| Compound | Symmetry | Functional | Result |
|---|---|---|---|
| KMgP₃O₉ | P6̄c2, no. 188 | r2SCAN | C11 121 GPa; C12 30.3 GPa; C13 38.6 GPa; C33 117 GPa; C44 35.1 GPa |
| zirconium tin telluride ZrSnTe₄ | Cmc2₁, no. 36 | r2SCAN+rVV10 and r2SCAN | C11 81.4 GPa; C12 13.9 GPa; C13 13.2 GPa; C22 27.8 GPa; C23 13.8 GPa; C33 61.8 GPa |